{"formula": "Al₃CuRu", "sg": "I4mm, No. 107", "case": "neutral antisite ruthenium on the copper sublattice, 25-atom supercell, referenced to the pure elements", "xc": "DFT-PBEsol", "ΔE_f [eV]": -1.50}
{"formula": "Cu2CdGeSe2S2", "sg": "Fmm2", "xc": "SCAN+rVV10", "calculated energy band gap [eV]": 0.38}
{"formula": "La₃Te₂S", "sg": "P3̄m1, No. 164", "case": "tellurium-site bromine, 1 of 8 replaced", "xc": "DFT (LDA)", "remark": "doubtful: it includes the strain energy of another functional's geometry", "ΔE_sub [eV]": -0.11}
{"formula": "Zr₃C₂", "sg": "Immm, No. 71", "xc": "DFT-HSE06", "density of states within about 0.4 eV of the Fermi energy [states/eV per atom]": 0.354}
{"formula": "YClBr₂", "sg": "C2/m, No. 12", "case": "bromine-site selenium, 1 of 16 replaced", "xc": "RS-DDH", "calculated HOMO-LUMO energy gap ΔE_HL [eV]": 3.406, "net μ_spin per cell [μB]": 1, "max. atomic spin moment m_s [μB]": 0.707}
{"formula": "Al₅Cu₄Ni(101) surface", "sg": "P4/mmm, No. 123", "case": "slab thickness = 11.6 Å", "xc": "DFT-HSE06", "remark": "doubtful: it includes the strain energy of another functional's geometry", "γ_surf [J m-2]": 1.37}
{"formula": "IrB(001) surface", "sg": "Pnma, No. 62", "case": "slab thickness = 8.1 Å", "xc": "PET-MAD-S 1.6 (machine-learned potential)", "γ_surf [J m-2]": 2.71}
{"formula": "Y₆P₅As", "sg": "C2/m, No. 12", "xc": "DFT-r2SCAN", "density of states within about 0.4 eV of the Fermi energy [states/eV per atom]": 0.076}
{"formula": "ZrHf₂Se₂Te₄", "sg": "P3m1, No. 156", "case": "selenium-site antimony (next to 3 Zr), 1 of 8 replaced", "xc": "HSE06+D3(BJ)", "density of states within about 0.4 eV of the Fermi energy [states/eV per atom]": 0.138}
{"formula": "Ni₂RhIr(100) surface", "sg": "I4̄m2, No. 119", "case": "slab thickness = 3.6 Å", "xc": "r²SCAN+rVV10", "WF [eV]": 5.26}
{"formula": "FrRbMnF6", "sg": "F-43m", "case": "(110) surface, 12.5 Å film", "xc": "r²SCAN+rVV10", "max. atomic spin moment m_s [μB]": 2.564}
{"formula": "SnCdCu₂S₃Se", "sg": "Cm, No. 8", "case": "neutral antisite sulfur on the selenium sublattice, 32 atoms/cell", "xc": "DFT-r2SCAN", "calculated largest gap near E_F [eV]": 0.409, "calculated HOMO-LUMO energy gap ΔE_HL [eV]": 0.216}
{"formula": "InPd₂La₃Mg₃", "sg": "P6̄2m, No. 189", "xc": "DFT-r2SCAN", "formation enthalpy [eV atom⁻¹]": -0.57}
{"formula": "HgMg₂S₃", "sg": "Fdd2, No. 43", "xc": "DFT-r2SCAN", "formation enthalpy [eV atom⁻¹]": -1.18}
{"formula": "Au4Ag3In2", "sg": "C2/m", "case": "(100) surface, 8.8 Å film", "xc": "DFT (LDA)", "remark": "doubtful", "density of states within about 0.2 eV of the Fermi energy [states/eV per atom]": 0.320}
{"formula": "ZnPdNbTi", "sg": "P4mm, No. 99", "xc": "DFT-PBEsol", "Debye temperature (elastic) [K]": 311.4}
{"formula": "Sn₂Pd₄La(001) surface", "sg": "P4₂/mnm, No. 136", "case": "slab thickness = 10.6 Å", "xc": "DFT-r2SCAN", "average nearest-neighbour interatomic distance [Å]": 2.733, "z_max − z_min of the slab's atomic positions [Å]": 8.800, "shortest nearest-neighbor distance [Å]": 2.603}
{"formula": "HfAl₆MgN₈", "sg": "C2/m, No. 12", "case": "aluminum-site indium (site 1 of 3), 1 of 12 replaced", "xc": "DFT-HSE06", "calculated largest gap near E_F [eV]": 2.567, "calculated HOMO-LUMO energy gap ΔE_HL [eV]": 2.567}
{"formula": "MgLu2TiO6", "sg": "P21/c", "xc": "SevenNet-l3i5 (machine-learned potential)", "lowest zone-centre optic mode frequency (negative when imaginary) [cm⁻¹]": 64.09}
{"formula": "TaSr₃LiO₆", "sg": "R3̄c, No. 167", "xc": "DD-RSH-CAM", "calculated largest gap near E_F [eV]": 7.004, "calculated HOMO-LUMO energy gap ΔE_HL [eV]": 7.004}
{"formula": "Nb₂Sr₂O₇", "sg": "C2/m, No. 12", "case": "neutral strontium vacancy, 33-atom supercell, referenced to the pure elements", "xc": "SevenNet-l3i5 (machine-learned potential)", "ΔE_f [eV]": 9.29}
{"formula": "Hg₂MgSeTe₂", "sg": "Cm, No. 8", "xc": "PET-MAD-S 1.6 (machine-learned potential)", "formation enthalpy [eV atom⁻¹]": -0.53}
{"formula": "PbFAt", "case": "lead-site antimony in a sheet, 1 of 8 replaced", "xc": "DFT-PBEsol", "remark": "doubtful", "E_vac − E_CBM [eV]": 4.36}
{"formula": "AsSe₂", "sg": "C2, No. 5", "case": "isolated sheet, 1L nanosheet", "xc": "HSE06+D3", "average nearest-neighbour interatomic distance [Å]": 2.362, "out-of-plane distance between the outermost atoms [Å]": 2.998, "unit cell dimension a [Å]": 4.296, "unit-cell parameter b [Å]": 14.94}
{"formula": "TlLaI", "case": "lanthanum-site scandium in a sheet, 1 of 8 replaced", "xc": "DFT-r2SCAN", "remark": "doubtful: a reported test of magnetic order or of stability may not show what is said of it", "average distance from the dopant site to its 6 nearest neighbors [Å]": 3.058}
{"formula": "ordered Ga₀.₅Al₀.₅N(100) surface", "sg": "Pca2₁, No. 29", "case": "slab thickness = 10.9 Å", "xc": "DFT-r2SCAN", "γ_surf [J m-2]": 2.15}
{"formula": "RaB₂SnO₆", "sg": "R3̄, No. 148", "case": "neutral tin vacancy, 40-atom supercell, referenced to the pure elements", "xc": "optB88-vdW", "remark": "doubtful: it includes the strain energy of another functional's geometry", "ΔE_f [eV]": 11.56}
{"formula": "MoTi₂C₃(001) surface", "sg": "Pnma, No. 62", "case": "slab thickness = 9.1 Å", "xc": "DFT (LDA)", "remark": "doubtful: it includes the strain energy of another functional's geometry", "γ_surf [J m-2]": 3.75}
{"formula": "AlAu", "sg": "P6̄m2, No. 187", "case": "aluminum-site indium, 5.56% In substitution", "xc": "DFT-r2SCAN", "density of states within about 0.4 eV of the Fermi energy [states/eV per atom]": 0.284}
{"formula": "YAgS2", "sg": "P2/m", "case": "(100) surface, 19.4 Å film", "xc": "DFT-HSE06", "calculated energy band gap [eV]": 3.01}
{"formula": "Lu₃Te₂SeH₃", "sg": "R32, No. 155", "xc": "DFT-r2SCAN", "harmonic average of the effective mass of holes over crystal directions [m0]": 0.196, "Hill-averaged shear modulus G_H [GPa]": 58.85, "E_Hill [GPa]": 142.1, "ΔE_mix vs. P6̄m2 LuTeH and P6̄m2 LuSeH [meV atom⁻¹]": 24.75, "Poisson's ratio from the Hill-averaged bulk and shear moduli": 0.207, "speed of sound (longitudinal, polycrystalline) [km/s]": 4.186}
{"formula": "Ti₂Cd₂TlCs₃O₈", "sg": "P4̄, No. 81", "xc": "r²SCAN50+SOC", "photon energy at which the absorption coefficient reaches 10 μm⁻¹ [eV]": 7.571, "589 nm reflectivity [%]": 7.387, "refractive index n (λ = 589 nm)": 1.746, "k at 589 nm": 0.000, "refractive index n (λ = 193 nm)": 2.007, "k at 193 nm": 0.000}